Calculated properties

wurtzite GaN (P63mc), interstitial H next to interstitial N, charge 0, C1 symmetry; RPBE at r2SCAN's lattice; bond length r(H–N) in the defect centre: 1.032 angstrom; H···A distance (A = nearest acceptor faced by the defect H, here N): 2.083 angstrom; N–N bond length at the defect: 1.440 angstrom
beta-Si3N4 (P63/m), interstitial H, charge +1, C3 symmetry; r2SCAN meta-GGA; bond length r(H–N) in the defect centre: 1.078 angstrom; H···A distance (A = nearest acceptor faced by the defect H, here N): 1.628 angstrom; total spin magnetic moment: 0 μ_B